{"formula": "Ni3O4", "sg": "Cmmm", "case": "gap: own, wavelength: 589, thickness: 500", "xc": "r2SCAN+U", "theoretical offset of the absorption edge above Eg [eV]": 0.49, "theoretical Kane energy at the minimum direct band gap [eV]": 0.00, "589 nm refractive index": 3.35, "birefringence at a wavelength of 589 nm": 0.746}
{"formula": "Cs5GeO3(NH)(NH2)", "sg": "P1", "case": "gap: HSE06, wavelength: 589, thickness: 500", "xc": "an independent-particle absorption spectrum (r2SCAN, shifted to HSE06's gap)", "theoretical offset of the absorption edge above Eg [eV]": 0.75, "589 nm refractive index": 1.82, "birefringence at a wavelength of 589 nm": 0.048}